Computed values

Within derived from AMSET without the carriers' screening of phonons (r2SCAN's bands fitted to HSE06's, with spin-orbit coupling), and from the phonons' Boltzmann equation (r2SCAN), chalcopyrite CuGaS₂ (I4̄2d) is found to have a maximum n-type thermoelectric figure of merit at 600 K (κL scaled from 300 K) of 0.070.

Within derived from AMSET without the carriers' screening of phonons (r2SCAN's bands fitted to HSE06's, with spin-orbit coupling), and from the phonons' Boltzmann equation (r2SCAN+rVV10), orthorhombic ZnAs is found to have a maximum n-type thermoelectric figure of merit at 600 K (κL scaled from 300 K) of 1.056.

Sc₂Se₂S (C2/m) was studied in derived from AMSET without the carriers' screening of phonons (r2SCAN's bands fitted to HSE06's, with spin-orbit coupling), and from the phonons' Boltzmann equation (r2SCAN), where its maximum n-type thermoelectric figure of merit at 600 K (κL scaled from 300 K) equals 0.271.

Within derived from AMSET without the carriers' screening of phonons (r2SCAN's bands fitted to HSE06's, with spin-orbit coupling), and from the phonons' Boltzmann equation (r2SCAN), IrSbTe (P2₁3) is found to have a maximum n-type thermoelectric figure of merit at 600 K (κL scaled from 300 K) of 0.138.

AlAs was studied in derived from AMSET without the carriers' screening of phonons (r2SCAN's bands fitted to HSE06's, with spin-orbit coupling), and from the phonons' Boltzmann equation (r2SCAN+rVV10), where its maximum n-type thermoelectric figure of merit at 600 K (κL scaled from 300 K) equals 0.0357.

ScAlCO (R-3m) (temperature: 300) was studied in derived from AMSET without the carriers' screening of phonons (r2SCAN's bands fitted to HSE06's, with spin-orbit coupling), and from the phonons' Boltzmann equation (r2SCAN), where its maximum n-type thermoelectric figure of merit at 600 K (κL scaled from 300 K) equals 0.1218.

Within derived from AMSET without the carriers' screening of phonons (r2SCAN's bands fitted to HSE06's, with spin-orbit coupling), and from the phonons' Boltzmann equation (r2SCAN+rVV10), B1 MgS is found to have a maximum n-type thermoelectric figure of merit at 600 K (κL scaled from 300 K) of 0.0476.

Bi2TeS2 (R-3m) was studied in derived from AMSET without the carriers' screening of phonons (r2SCAN's bands fitted to HSE06's, with spin-orbit coupling), and from the phonons' Boltzmann equation (r2SCAN+rVV10), where its maximum n-type thermoelectric figure of merit at 600 K (κL scaled from 300 K) equals 0.254.

Within derived from AMSET without the carriers' screening of phonons (r2SCAN's bands fitted to HSE06's, with spin-orbit coupling), and from the phonons' Boltzmann equation (r2SCAN+rVV10), Cd3SeS2 (Cmc21) (temperature: 300) is found to have a maximum n-type thermoelectric figure of merit at 600 K (κL scaled from 300 K) of 0.089.

Within derived from AMSET without the carriers' screening of phonons (r2SCAN's bands fitted to HSE06's, with spin-orbit coupling), and from the phonons' Boltzmann equation (r2SCAN+rVV10), MgHg2S3 (Imm2) is found to have a maximum n-type thermoelectric figure of merit at 600 K (κL scaled from 300 K) of 0.29.

Within derived from AMSET without the carriers' screening of phonons (r2SCAN's bands fitted to HSE06's, with spin-orbit coupling), and from the phonons' Boltzmann equation (r2SCAN+rVV10), rock-salt CaTe (Fm-3m) is found to have a maximum n-type thermoelectric figure of merit at 600 K (κL scaled from 300 K) of 0.122.

Within derived from AMSET without the carriers' screening of phonons (r2SCAN's bands fitted to HSE06's, with spin-orbit coupling), and from the phonons' Boltzmann equation (r2SCAN), CuBeGaSe₃ (Cm) is found to have a maximum n-type thermoelectric figure of merit at 600 K (κL scaled from 300 K) of 0.125.

Within derived from AMSET without the carriers' screening of phonons (r2SCAN's bands fitted to HSE06's, with spin-orbit coupling), and from the phonons' Boltzmann equation (r2SCAN+rVV10), CuAlTe2 (I-42d) is found to have a maximum n-type thermoelectric figure of merit at 600 K (κL scaled from 300 K) of 0.51.

Within derived from AMSET without the carriers' screening of phonons (r2SCAN's bands fitted to HSE06's, with spin-orbit coupling), and from the phonons' Boltzmann equation (r2SCAN), Cu2BeGeSe4 (I-4) (temperature: 300) is found to have a maximum n-type thermoelectric figure of merit at 600 K (κL scaled from 300 K) of 0.298.

CaZn₂P₂ (P3̄m1) was studied in derived from AMSET without the carriers' screening of phonons (r2SCAN's bands fitted to HSE06's, with spin-orbit coupling), and from the phonons' Boltzmann equation (r2SCAN), where its maximum n-type thermoelectric figure of merit at 600 K (κL scaled from 300 K) equals 0.3968.

Within derived from AMSET without the carriers' screening of phonons (r2SCAN's bands fitted to HSE06's, with spin-orbit coupling), and from the phonons' Boltzmann equation (r2SCAN), RbCuHfSe₃ (P2₁/m) is found to have a maximum n-type thermoelectric figure of merit at 600 K (κL scaled from 300 K) of 0.337.